Calculated properties

According to r2SCAN, rhombohedral ordered HfSb₀.₅As₀.₅ (space group R3m, No. 160) has an interband ε2 (3 eV) of 14 and an interband ε2 (5 eV) of 10.

At the r2SCAN level, cubic Co₆Mg₂C (space group Fm3̄m, No. 225) shows an interband ε2 (3 eV) of 11 and an interband ε2 (5 eV) of 7.3.

According to r2SCAN, orthorhombic AlZnTa (space group Amm2, No. 38) has an interband ε2 (0.5 eV) of 48, an interband ε2 (0.75 eV) of 40, an interband ε2 (1 eV) of 37, an interband ε2 (1.25 eV) of 31, an interband ε2 (1.5 eV) of 28 and an interband ε2 (2 eV) of 24.

According to r2SCAN, tetragonal Ag₂Pt₅Mn (space group I4/mmm, No. 139) has an interband ε2 (0.5 eV) of 101, an interband ε2 (0.75 eV) of 78, an interband ε2 (1 eV) of 52, an interband ε2 (1.25 eV) of 42, an interband ε2 (1.5 eV) of 33 and an interband ε2 (2 eV) of 22.

At the r2SCAN level, ScMg2Bi (space group P4/mmm) shows an interband ε2 (3 eV) of 14 and an interband ε2 (5 eV) of 6.9.

According to r2SCAN, tetragonal ordered Hf₃In₀.₈Al₀.₂ (space group P4/mmm, No. 123) has an interband ε2 (3 eV) of 14 and an interband ε2 (5 eV) of 7.5.

At the r2SCAN level, tetragonal Zr₃Hf₂Mg (space group P4/mmm, No. 123) shows an interband ε2 (3 eV) of 13 and an interband ε2 (5 eV) of 7.6.

At the r2SCAN level, orthorhombic GaNi₂Er₆ (space group Immm, No. 71) shows an interband ε2 (0.5 eV) of 61, an interband ε2 (0.75 eV) of 44, an interband ε2 (1 eV) of 40, an interband ε2 (1.25 eV) of 31, an interband ε2 (1.5 eV) of 28 and an interband ε2 (2 eV) of 20.